Calculated properties

compound, case, theory, remark, result
isolated slab with 8 metal-atom layers built from bulk P42/nmc Hf0.5Zr0.5O2 in the (001) orientation, "indexed with a = 3.6 Å, b = 3.6 Å, c = 5.2 Å, Hf and Zr on alternating planes, each surface with 2 × (2 F in place of one O) per 26 Å²", r²SCAN+rVV10, not checked against measurements; it may have no barrier to the lower form; only metastable, "mean F–cation bond length, F with CN = 3 (cations), inside the film 2.25 angstrom; film-interior average Bader charge of fluorine bonded to 3 cations -0.80 e"
amorphous In-Ga-Zn oxide (In:Ga:Zn = 1:2:1), "Ga atom (bonded to 6 O; 3.96 Å from the defect) at an O vacancy holding one H (charge +1; as H on metal; the missing O was bonded to 2 Ga and 1 Zn; nearest metals Ga at 1.7 Å, Zn at 2.2 Å, Ga at 2.9 Å, Ga at 3.0 Å and Zn at 3.3 Å)", LAK on r²SCAN geometries, such values missed their lab check; a learned potential made the glass; includes a lasting rearrangement of the glass, ⁷¹Ga quadrupolar coupling constant C_Q 12.4 MHz
monoclinic hafnium dioxide, "Y substituting for Hf adjacent to Zr substituting for Hf, charge +1, spin 1, about C1 symmetry, nucleus: Zr with 7 O at 2.00 to 2.27 Å, part of the defect, 3.65 Å from the atom with the most spin", hybrid DFT (HSE06), -, Voronoi atomic spin population ρ -0.001 electrons; d-projected spin magnetization within the atom's PAW sphere -0.001 electrons
protonolysis reaction IrCl(CO)3(g) + H2O2(g) → Ir(OOH)(CO)3(g) + HCl(g), -, PBE0-D3(BJ)//ωB97X-D3(BJ), the same calculation in ωB97M-V missed its lab check on transition metals' reaction enthalpies, Δ_rH(298 K) 73.5 kJ/mol